First-principles data

| Formula | System | Theory | Remark | Charge state stable throughout the band gap of amorphous Si₃N₄ [e] |
|---|---|---|---|---|
| dangling bond on a Si atom bonded to three N, with Br added, near the interface of SiO₂ on Si₃N₄ | z = 6.8 Å into amorphous Si₃N₄, with z = 0 at interface 1 | r2SCAN meta-GGA | one site in one model; shallow levels aren't counted; a lower structure may be missing | 0.00 |